a single Zn adatom at an A step (with a square microfacet) of Cu(111) by PBEsol → energy at the lower step edge relative to the terrace -0.554 eV
single Bi adatom at a close-packed step of Ir(100) by RPBE → energy at the lower step edge relative to the terrace 0.141 eV